Computed values

Compound, Case, Theory, Remark, "Core-level C 1s binding energy (from the vacuum level of the adsorbate-free surface, calibrated to one measured line) [eV]"
pristine monoclinic ZrO2(-111), "C atom (bonded to 3 H and C; one of 6 alike) of intact adsorbed SiH2(NHtBu)2, coverage = 0.75/nm2", HSE06 ΔSCF on r2SCAN+rVV10 geometries, "its lab check passed, but had no case like this", 289.86